Computed values

formula & system & theory & remark & E$_a$ of defect diffusion in charge state +2, 100–400 °C [eV] & log₁₀(D₀ / cm² s⁻¹) for charge state +2, 100–400 °C \\
\hline
an O vacancy in amorphous InGaZnO4 (cooled at 270 K/ps) & 168-atom sample no. 5 & r²SCAN + transition-state theory & a learned potential made the glass; not checked against measurements; corrected for the glass's own relaxation; a lower path may be missing & 0.90 & -3.1 \\